formula; symmetry; theory; remark; highest phonon wavenumber at q = 0 (without LO–TO splitting) [cm-1]
Mg2Hg2S3Se; P3m1, no. 156; PET-OMat-S (machine-learned potential); without LO-TO splitting; 353